Task: estimate the r2SCAN molecular dynamics result for the recoil ejection of CuH from the surface of initially clean Cu(110) surface with H at a coverage of 1.4 × 10¹⁴ cm⁻² (CuH incl. shared ligands, outward surface-normal recoil of 4.787 eV (one trajectory), 7 Cu-Cu and 2 H-Cu surface bonds, Cu 0.51 Å below the top atom, 0.72 nm² cell, 0 K).
Answer: attractive force drawing CuH back to the surface after 151.06 fs 0.61 eV/Å and attractive force drawing CuH back to the surface after 195.06 fs 0.18 eV/Å